Simulation summary

A (110) slab of SnO2 (tin(IV) oxide) (space group P42/mnm) (tetragonal rutile structure, 16.8 Å slab cleaved where the atomic layers lie 0.75 Å apart, both surfaces ending in O, optimized (1×1) geometry, Sn site 1.45 Å inward from the outermost surface atom) was studied in r²SCAN, where its outward relaxation relative to the bulk-terminated position equals -0.09 Å, its lateral atomic relaxation from the bulk-truncated position equals 0.00 Å, its Bader charge equals 2.50 e and its minimum Sn-O distance equals 1.99 Å.
Within PBEsol ΔSCF on HSE06 geometries, an O atom (bonded to 3 Al at 1.77 to 1.82 Å; 1.4 Å into the amorphous Al2O3 from the interface) in a stack of amorphous Al2O3/amorphous InGaZnO4 heterostructure (remark: atoms' shifts narrowly missed their lab check; one small model of the interface) is found to have an oxygen 1s binding energy minus its average over the interior of the amorphous Al2O3 layer of 0.69 eV, an initial-state contribution to the O 1s core-level shift relative to the mean line inside the amorphous Al2O3 of 0.66 eV and a total minus initial-state O 1s core-level shift (both relative to the mean line inside the amorphous Al2O3) of 0.03 eV.
Within r2SCAN-D4//ωB97X-D3(BJ), the gas-phase dissociative electron attachment e⁻ + P(NEt2)2(OH) → P(NEt2)2⁻ + OH (remark: not checked against measurements) is found to have a thermochemical onset at 0 K of 3.45 eV.
A Ga atom (bonded to 3 O at 1.86 to 1.98 Å and 1 Zn at 2.39 Å; 1.4 Å from the defect's centre; 0.6 Å into the amorphous InGa3Zn2O8 from the interface) at an O vacancy (charge 0; 0.2 Å into the amorphous InGa3Zn2O8 from the interface) in a stack of amorphous Al2O3/amorphous InGa3Zn2O8 heterostructure was studied in HSE06 ΔSCF (remark: atoms' shifts narrowly missed their lab check; one small model of the interface), where its Ga 2p core-level shift relative to the same atom in the defect-free structure equals -0.89 eV.
SiH3SiHSiH3 on Si-terminated NbSi2(10-12) with 5.2 I atoms per nm² preadsorbed (lateral cell area: 1.53 nm²) was studied in r2SCAN+rVV10//rev-vdW-DF2 (remark: the same calculation in rev-vdW-DF2 missed its lab check on clean surfaces; the surface itself rearranges; the layer rearranges into a higher form than its reference, and a lower one may exist; an adsorbed state may be short-lived), where its change in adsorption energy relative to the clean surface (positive = weaker binding) equals 1.14 eV.
Al–N(CH3)2 bond cleavage in Al(N(CH3)2)(EtCp)*, giving Al(EtCp)* and N(CH3)2*, on Al/Ru-terminated RuAl(110) was studied in harmonic transition-state theory on r2SCAN+rVV10//rev-vdW-DF2 (remark: the same calculation in rev-vdW-DF2 missed its lab check on barriers; an adsorbate's ring lies on the surface, and has nearly left its metal; the slab's lower magnetic state isn't used), where its log10(kf/s⁻¹) at 200 °C equals 4.7, its log10(kf/s⁻¹) at 300 °C equals 6.3 and its log10(kf/s⁻¹) at 400 °C equals 7.4.
Within HSE, H_i in a-In-Ga-Zn-O (In:Ga:Zn = 1:1:2) (8-site average, local environment 1 Ga + 1 Zn) (remark: a learned potential made the glass; not checked against measurements; in r2SCAN it would probably ionise first at some sites) is found to have a min. hopping barrier (single hop), H moving among metals, charge state -1 of 0.66 eV.
Within GGA-PBEsol, the band of the Si-Cl stretch of Cl bonded to Mo and Si (mixed with the Mo-Si stretch of Si bonded to three Cl and Mo; one mode per cell) at the reacting site after the step SiCl4 → SiCl3* + Cl* on bare (110)-oriented Mo (A_cell = 1.1 nm²) (remark: the product may have lower forms) is found to have an average interatomic distance in the bonds that stretch of 2.191 Å.
Within r2SCAN with semicore states, a Ga atom (bonded to 4 O at 1.86 to 1.89 Å) in amorphous oxide of In and Ga in the atomic ratio 2:1 (pristine, quenched model 7) (remark: such values missed their lab check; a learned potential made the glass) is found to have a C_Q(⁷¹Ga) of -17.2 MHz.
A Cl atom (bonded to Al of the surface; accepting 2 H bonds from O) of reacted SiCl4 (split into Cl3Si (on O) and Cl (on Al)) on hydroxylated (1-102)-oriented α-Al2O3 slab with 4.1 singly coordinated and 4.1 bridging OH groups per nm² (coverage 0.82 × 10¹⁴ cm⁻²) was studied in r2SCAN on r2SCAN+rVV10 geometries (remark: other products may be lower), where its ground-state QTAIM charge of Cl equals -0.74 e, its atoms-in-molecules (AIM) charge on Cl with the core vacancy present and its charge counted equals 0.02 e and its adsorbate Bader electron gain in the core-hole state (overstates charge transfer) equals 0.19.
Within HSE, Sr substituting for Hf (SrHf) in ordered Hf0.5Zr0.5O2 (space group Pc) (overall spin moment 1 μB when the defect charge is -1, 0 μB when it is -2) (remark: one charge is never the lowest (negative U); such values missed their lab check) is found to have an effective vibrational quantum ħΩ at charge -1 along the generalized coordinate Q between charge states -1 and -2 of 31 meV, an energy released on relaxing charge state -2 from the equilibrium geometry of charge state -1 to its own of 1.66 eV, a Huang–Rhys factor on the q = -2 potential energy surface, starting from the q = -1 structure of 46, an effective vibrational quantum ħΩ at charge -2 along the generalized coordinate Q between charge states -1 and -2 of 32 meV and a free-to-bound emission linewidth at 0 K (electron capture in charge state -1) of 0.64 eV.
the reaction CoCp2* + O* → Co(Cp)* + cyclo[CH(O)CHCHCHCH]* on Co(0001) was studied in r2SCAN+rVV10//rev-vdW-DF2 (remark: the same calculation in rev-vdW-DF2 missed its lab check; its magnetic state may differ from rev-vdW-DF2's; only an estimate, as no saddle converged), where its reaction barrier referenced to the separately adsorbed reactants equals 0.95 eV.
Within HSE06 on r2SCAN+rVV10 geometries, layered hexagonal (held flat) AlN with Ca on 8.33% of the cation sites and Ti on 8.33% of the cation sites (clamped to the wurtzite phase's (0001) plane at +2% biaxial strain, one quasi-random Al40Ca4Ti4N48 cell) (remark: not checked against measurements) is found to have an energy of the highest occupied state measured from the wurtzite film's, with the anions as the common reference of 0.79 eV and a ΔEc (conduction-band edge minus that of the wurtzite film, anion-referenced) of 0.00 eV.
An O atom (bonded to 1 In, 1 Ga and 1 Zn; 3.31 Å from the defect) at an O vacancy (charge 0; the missing O was bonded to 1 Ga and 2 Zn; nearest metals Ga at 1.4 Å, Zn at 1.5 Å, Zn at 2.1 Å, Zn at 3.1 Å and In at 3.5 Å) in amorphous oxide with a metal composition of In:Ga:Zn = 2:1:3 was studied in HSE06 on r2SCAN geometries (remark: such values missed their lab check; a learned potential made the glass), where its ¹⁷O quadrupolar coupling constant C_Q equals 3.32 MHz.
Within PBEsol on rescaled r2SCAN geometries, a free-standing 1.86 nm thick (111) film of NiSi2 (space group Fm-3m) (18 atomic layers, both faces Si-terminated and cut 0.78 Å above the next Ni layer, 300 K, current along [10-1]) (remark: not checked against measurements) is found to have a σ/σ_bulk (same constant τ) of 0.585.
Within PW6B95-D3(BJ)//ωB97X-D3(BJ), the gas-phase protolysis MoHCp(CO)3 + HI → MoHI(CO)3 + CpH (remark: the same calculation in ωB97M-V missed its lab check on activation energies) is found to have a H(TS) − H(separated reactants) at 298 K on the singlet (S = 0) surface of 128.9 kJ mol⁻¹.
The Sn-Te pair (SnSi–TeSi) in elemental silicon-I (overall spin moment 1 μB when the defect charge is +1, 0 μB when it is 0) was studied in HSE06 + one-dimensional multiphonon theory (remark: depends on the cell's size; other routes probably dominate; such values missed their lab check badly, and real capture can be far faster), where its σn (direct multiphonon, 300 K, q = +1) equals 3.9e-15 cm², its σn (direct multiphonon, 150 K, q = +1) equals 3.7e-15 cm², its σn (direct multiphonon, 450 K, q = +1) equals 4.6e-15 cm², its electron capture coefficient Cn at 300 K by direct multiphonon capture, initial charge state +1 equals 8e-08 cm³/s and its apparent activation energy for thermally activated electron capture, from σn(T) near 300 K, capture at charge +1 equals 0.01 eV.
Within RPBE//rev-vdW-DF2, CH3OH adsorbed on a Si-terminated ZrSi2(021) slab (axes c < a < b) (remark: the same calculation in rev-vdW-DF2 missed its lab check) is found to have an adsorption energy ΔE_ads (exothermic negative) of -0.19 eV and a ΔEf (vs. CH4(g), H2O(g), H2(g)) of 1.10 eV.
Within HSE, an O atom (bonded to 1 H at 0.97 Å, 1 Ga at 1.90 Å and 1 In at 2.21 Å; bonded to the added H; 6.3 Å into the amorphous In3GaZn2O8 from the interface) at W on In's site with added H (charge +4; 4.5 Å into the amorphous In3GaZn2O8 from the interface) in a stack of amorphous HfO2/amorphous In3GaZn2O8 heterostructure (remark: one small model of the interface; includes a wider rearrangement of the stack) is found to have a ground-state O partial charge from intrinsic atomic orbitals of -0.79 e.
A Zn atom (bonded to 3 O; to 4 O without the defect; 2.40 Å from the defect) at an O vacancy holding one H (charge +1; as H on metal; the missing O was bonded to 1 In and 2 Zn; nearest metals Zn at 1.8 Å, In at 2.1 Å, Zn at 2.4 Å, Zn at 3.4 Å and Zn at 3.5 Å) in amorphous oxide of In and Zn in the atomic ratio 1:1 was studied in r²SCAN (remark: not checked against measurements; a learned potential made the glass; the structure isn't a minimum in HSE06; without the cell's charged background, about 0.2 eV higher per unit of positive charge; with the core hole its sign may differ), where its initial-state ΔBE(Zn 1s) vs. the Zn mean in the defect-free film equals 1.05 eV and its Zn 1s binding energy shift in the initial-state approximation, relative to the same atom without the defect equals 1.00 eV.
Within ωB97M-V//ωB97X-D3(BJ), gaseous Co(SiHCl2)Cl (remark: a ground state's spin is unsure) is found to have a relative energy of the doublet state with respect to the quartet of 20.5 kJ mol⁻¹.
Within LC-ωPBE-D3(BJ)/SMD//B3LYP-D4, the H3PO4-assisted aqueous-phase reaction GeH(GeH3)(OH)-GeH3 + H2O (Ge–Ge cleavage, Ge cluster model) (microsolvated by 3 extra waters, 1 mol/L etchant, direct reaction without forming an adduct, not the most favorable path found) (remark: this method missed its lab check; the vibrations don't confirm a saddle; ωB97M-V's barriers for Ge and SiGe are far above those from measured etch rates) is found to have an activation free energy at 25 °C (largest rise from the reactants or any earlier minimum) of 164.6 kJ mol⁻¹.
Within HSE, Bi substituting for Nb (BiNb) in ferroelectric lithium metaniobate (remark: the carriers may be the host's own; a charge may not be stable) is found to have a most positive thermodynamically stable charge state of 4 e.
Cr substituting for Al (CrAl) in ordered Ga0.5Al0.5Sb (space group P-4m2) (chemically ordered alloy) was studied in HSE (remark: spin-orbit coupling matters here, and is left out; less sure for a partly filled d or f shell; this method missed its lab check), where its E(0/−) - E_VBM equals 0.39 eV and its E_CBM - E(0/−) equals 0.70 eV.
the silicon nitride wet-etch step in which aqueous HF with H3PO4 breaks the Si-N bond of the model cluster Si(NH2)(OH)2-N(SiH3)2 (associative mechanism, 3 additional explicit waters, preformed etchant complex at 1 mol/L) was studied in ωB97M-V/C-PCM//B3LYP-D4 (remark: this method missed its lab check; the change with temperature is unreliable; probably overstates the barrier, as another protonated group would leave first; ωB97M-V's Si-N barriers are far below those from measured etch rates), where its log10 of the Eyring rate constant per bond (s⁻¹) at 80 °C and 1 M preassociated etchant equals 8.4 and its log10 of the Eyring rate constant per bond (s⁻¹) at 160 °C and 1 M preassociated etchant equals 8.5.
The reaction Na-O + NH3 → Na-NH2 + H-O of one molecule with one Na-O bond in Na2Si2O5 (amorphous) (3-bond average, typical sites) was studied in rev-vdW-DF2 on r2SCAN+rVV10 geometries (remark: barely checked against measurements; a learned potential made the glass; probably about 0.2 eV too low, to judge by coupled cluster on molecules; the search is unsure in glasses with a metal; many such bonds gave no path; at some sites the attacked bond doesn't fully break; a higher saddle may lie on the way; at some sites it includes a lasting rearrangement of the glass), where its E(TS) − E(free molecule) − E(empty glass) equals 1.95 eV.
B on Ga's site next to Li on Ga's site in wurtzite GaN (space group P63mc) (charge -1, spin 1/2, about C1 symmetry, nucleus: N with 1 B at 1.61 Å and 2 Ga at 2.01 to 2.02 Å, with the most spin) was studied in DD-PBE0 on HSE06 geometries, where its ¹⁴N Fermi contact hyperfine constant equals 29.8 MHz, its dipolar hyperfine coupling T of ¹⁴N (A∥ = A_iso + 2T) equals 37.0 MHz, its CQ(¹⁴N) equals 3.77 MHz and its local spin population from Voronoi analysis equals 0.785 electrons.
Within r2SCAN+rVV10//rev-vdW-DF2, the reaction Ir(C2H4)2(Cp)* → Ir(C2H4)(Cp)* + C2H4* on Si-terminated IrSi(011) (axes b < a < c) (remark: this method puts whole depositions too far uphill) is found to have a reaction energy with each species adsorbed separately of -1.11 eV.
Within r2SCAN+rVV10, rock salt AlN with Mg on 37.5% of the cation sites and W on 12.5% of the cation sites (stress-free, one quasi-random Al24Mg18W6N48 cell) is found to have an average Bader charge of Al of 2.53 e, an average Bader charge of Mg of 1.71 e, an average Bader charge of W of 2.61 e and an average Bader charge of N of -2.23 e.
Within r2SCAN with half a core hole, an O atom (neighbours Ga at 1.85 Å (which has 3 O), Zn at 1.95 Å (4 O), In at 2.06 Å (6 O); 3.23 Å from the defect) at an O vacancy (charge 0; the missing O was bonded to 3 Ga; nearest metals Ga at 1.4 Å, Ga at 1.6 Å, Ga at 2.1 Å, Ga at 2.8 Å and Ga at 3.4 Å) in amorphous In-Ga-Zn oxide (In:Ga:Zn = 1:4:1) (1 eV broadening, energy scale calibrated to ZnO's measured peak) (remark: not checked against measurements; a learned potential made the glass) is found to have an O K-edge σ_abs at peak 1 of 4 of 1.10 Mb, an O K-edge XAS intensity at the top of peak 2 of 4 (as a cross section) of 0.74 Mb, an oxygen K-edge X-ray absorption cross section at peak 3 of 4 of 0.73 Mb and a photoabsorption cross-section σ at O K-edge peak 4 of 4 of 0.66 Mb.
Within rev-vdW-DF2, the reaction ScI* + H* → Sc* + HI* on Sc/Si-terminated ScSi(010) (axes c < a < b) (remark: this method puts whole depositions too far uphill) is found to have a reaction energy with each species adsorbed separately of 2.77 eV.
the Pt(111)/wz-Al0.67Sc0.33N(0001)/Pt(111) heterostructure under short-circuit conditions (8 cation planes, ordered alloy with zigzag minority-cation chains, fcc Pt in-plane strained to the film, abrupt interfaces and one domain, metal atoms of the top electrode's first plane replaced by Mo, polarization pointing into the film from the top interface) was studied in LDA on r2SCAN+rVV10 geometries (remark: not checked against measurements; an electrode reconstructed), where its top-interface electron Schottky barrier shift with respect to the unmodified interface equals -0.97 eV.